{"formula": "C12H16FeN2O8", "sg": "C2/m", "xc": "r2SCAN+rVV10", "second-order elastic constant C46 [GPa]": 1.1}